BEEF-vdW run on ordered Hf0.5Zr0.5RhAs (space group P-4m2) finished: orientationally averaged effective hole mass (harmonic average) = 0.296 m₀, shear modulus (VRH average) = 53.30 GPa, polycrystalline Young's modulus (Hill) = 142.3 GPa, elastic tensor component C11 = 223.3 GPa, elastic tensor component C12 = 91.26 GPa
M11-L run on Ba2AlAsO6 (space group Fm-3m) (remark: doubtful) finished: orientationally averaged effective hole mass (harmonic average) = 1.126 m₀
LDA run on Ag2PbSiS2Se2 (space group C2) finished: orientationally averaged effective hole mass (harmonic average) = 0.540 m₀
r2SCAN run on Ba4N2HI (space group R-3m) finished: orientationally averaged effective hole mass (harmonic average) = 1.401 m₀